Calculated properties

| Crystal | Space group | System | Functional | Remark | Result |
|---|---|---|---|---|---|
| NbTaN | Cm, monoclinic | +1.6% equibiaxial strain in (001) | DFT (LDA) | - | electronic density of states near the Fermi level (within about 0.2 eV) 0.391 states/eV per atom |
| RhIr | P4/mmm, tetragonal | -0.75% equibiaxial strain in (001) | DFT (LDA) | - | electronic density of states near the Fermi level (within about 0.2 eV) 1.153 states/eV per atom; mean Fermi speed 5.958 10⁵ m/s |
| Au5Rb | P6/mmm, hexagonal | +3.6% shear deformation between [1-100] and [11-20] | r²SCAN+D4 | - | electronic density of states near the Fermi level (within about 0.2 eV) 0.206 states/eV per atom |
| CdBa2GeO5 | Pmm2, orthorhombic | at a pressure of 3 GPa | revPBE | - | electronic density of states near the Fermi level (within about 0.2 eV) 0.167 states/eV per atom |
| PbSnSr2O6 | P4/mmm, tetragonal | at a pressure of 6 GPa | PBE+D3(BJ) | doubtful | electronic density of states near the Fermi level (within about 0.2 eV) 0.013 states/eV per atom |
| GaB2N2Sb | Cm, monoclinic | at a pressure of 2 GPa | rVV10 | - | electronic density of states near the Fermi level (within about 0.2 eV) 0.306 states/eV per atom |
| InAg3 | P-3m1, trigonal | +1.2% equibiaxial strain in (0001) | DFT-r2SCAN | - | electronic density of states near the Fermi level (within about 0.2 eV) 0.263 states/eV per atom; mean Fermi speed 11.93 10⁵ m/s; ΔE vs. the undeformed cell 2.401 meV per atom; mean biaxial stress (tension positive) 1.588 GPa |
| tungsten carbide | F-43m, cubic | - | DFT-PBEsol | - | electronic density of states near the Fermi level (within about 0.2 eV) 0.484 states/eV per atom; mean Fermi speed 4.698 10⁵ m/s |
| NiPtFe2 | Pmmm, orthorhombic | uniaxial strain ε = +2.4% along [010] | DFT (LDA) | - | electronic density of states near the Fermi level (within about 0.2 eV) 0.712 states/eV per atom; mean Fermi speed 3.757 10⁵ m/s; electron spin polarization in an energy window around E_F -31.12 %; max. atomic spin moment m_s 2.587 μB |
| cubic barium metaplumbate | - | - | DFT-r2SCAN | doubtful | electronic density of states near the Fermi level (within about 0.2 eV) 0.085 states/eV per atom |
| V2Ti | Fd-3m, cubic | lattice parameters set to HfV2 values | DFT-PBEsol | - | electronic density of states near the Fermi level (within about 0.2 eV) 2.478 states/eV per atom; electron spin polarization in an energy window around E_F -39.84 %; max. atomic spin moment m_s 0.357 μB |
| TiMoN2 | R-3m | at 3 GPa | DFT-r2SCAN | - | electronic density of states near the Fermi level (within about 0.2 eV) 0.504 states/eV per atom; mean Fermi speed 5.562 10⁵ m/s |